According to optB88-vdW, neutral antisite niobium on the tantalum sublattice (Nb_Ta) in TaNb7N4 in P3m1, no. 156 (48-atom cell) has an electronic density of states near the Fermi level (within about 0.4 eV) of 0.435 states/eV per atom.
According to DFT (r2SCAN), aluminum at the silicon position (Al_Si) in Sc3SiC in Pm-3m, no. 221 (1 in 7) has an electronic density of states near the Fermi level (within about 0.4 eV) of 0.402 states/eV per atom.
According to MN15-L, O substituting for N (next to 1 Hf, 1 Ti and 4 Zr) in HfZr3TiN5 in I4mm (20% O) has an electronic density of states near the Fermi level (within about 0.4 eV) of 0.349 states/eV per atom.
At the hybrid DFT (HSE06) level, the neutral nitrogen vacancy (V_N) in ScHfN2 in P63/mmc, no. 194 (32-atom cell) shows an electronic density of states near the Fermi level (within about 0.4 eV) of 0.237 states/eV per atom.